{"formula": "amorphous TiSi2O6", "case": "reaction Si-O + NH3 → Si-NH2 + H-O of one molecule with one Si-O bond, at one 1.61 Å bond picked for a low product, with the attacked Si bonded to 4 O, and the leaving O to 1 Si and 1 Ti at an angle of 159° to the bond", "xc": "r2SCAN+rVV10", "remark": "this method missed its lab check on reaction energies; a learned potential made the glass; other bonds change too; the search is unsure in glasses with a metal; includes a lasting rearrangement of the glass", "free energy of reaction (each gas at 1 bar, 25 °C) [eV]": -0.23, "free energy of reaction (each gas at 1 bar, 400 °C) [eV]": 0.42, "free energy of reaction (each gas at 1 bar, 900 °C) [eV]": 1.24}
{"formula": "hydrogenated amorphous carbon (a-C:H) with 36% H (modelled as C96H54)", "case": "reaction C=C + NH3 → C(NH2)-CH of one molecule with one C=C bond, at one 1.35 Å bond picked as typical, with the attacked C bonded to 3 C, and the double bond's other C to 1 H and 2 C at angles of 120° and 124° to the bond", "xc": "r2SCAN+rVV10", "remark": "this method missed its lab check on reaction energies; the glass is a bond-switching model", "free energy of reaction (each gas at 1 bar, 25 °C) [eV]": 1.42, "free energy of reaction (each gas at 1 bar, 400 °C) [eV]": 2.11, "free energy of reaction (each gas at 1 bar, 900 °C) [eV]": 3.00}
{"formula": "amorphous SnO2", "case": "reaction Sn-O + H2 → Sn-H + H-O of one molecule with one Sn-O bond, at one 2.05 Å bond picked for a low transition state, with the attacked Sn bonded to 5 O, and the leaving O to 3 Sn at angles of 102° and 131° to the bond", "xc": "r2SCAN+rVV10", "remark": "this method missed its lab check on reaction energies; a learned potential made the glass; other bonds change too; the search is unsure in glasses with a metal; reducing the cations instead may be far more favourable; the attacked bond doesn't fully break", "free energy of reaction (each gas at 1 bar, 25 °C) [eV]": -0.11, "free energy of reaction (each gas at 1 bar, 400 °C) [eV]": 0.37, "free energy of reaction (each gas at 1 bar, 900 °C) [eV]": 1.02}
{"formula": "amorphous TiO2", "case": "reaction Ti-O + CH3OH → Ti-OCH3 + H-O of one molecule with one Ti-O bond, at one 1.97 Å bond picked as typical, with the attacked Ti bonded to 6 O, and the leaving O to 3 Ti at angles of 102° and 145° to the bond", "xc": "r2SCAN+rVV10", "remark": "this method missed its lab check on reaction energies; a learned potential made the glass; other bonds change too; the search is unsure in glasses with a metal; the attacked bond doesn't fully break", "free energy of reaction (each gas at 1 bar, 25 °C) [eV]": 3.42, "free energy of reaction (each gas at 1 bar, 400 °C) [eV]": 4.22, "free energy of reaction (each gas at 1 bar, 900 °C) [eV]": 5.25}
{"formula": "a-SiC:H with 42 at.% H (modeled as Si40C44H60)", "case": "reaction Si-Si + HBr → Si-Br + H-Si of one molecule with one Si-Si bond, at a single typical bond 2.31 Å long, where the attacked atom has 1 Si–H, 2 Si–C and 1 Si–Si bonds and the leaving atom has 2 Si–C and 2 Si–Si, its back-bonds at 103°, 113° and 114° to the reacting bond", "xc": "r2SCAN+rVV10", "remark": "this method missed its lab check on reaction energies; the glass is a bond-switching model", "free energy of reaction (each gas at 1 bar, 25 °C) [eV]": 1.39, "free energy of reaction (each gas at 1 bar, 400 °C) [eV]": 1.99, "free energy of reaction (each gas at 1 bar, 900 °C) [eV]": 2.77}